PBE+D3(BJ) predicts that InGaAl2S6 (R3) (remark: doubtful: it includes the strain energy of another functional's geometry) has a heat of formation of -0.94 eV/atom.
DFT-PBEsol predicts that a two-dimensional structure of germanium monotelluride (GeTe) has an average nearest-neighbor distance of 2.698 angstrom, an out-of-plane distance between the outermost atoms of 3.036 angstrom, a lattice constant a of 4.167 angstrom, a lattice parameter b of 4.223 angstrom and an average nearest-neighbor distance at the 3-coordinate Te site of 2.809 angstrom.
MACE-MPA-0+D3(BJ) (machine-learned potential) gives gamma-gallium(II) selenide (R3m) (+1.5% biaxial strain in the (0001) plane, other dimensions held) a lowest ω_opt(Γ) (< 0 if imaginary) of 57.16 1/cm.
rev-vdW-DF2 gives CuScSiO4 (I2_12_12_1) (at 3 GPa) a calculated lowest direct band-gap energy E_dir of 1.496 eV.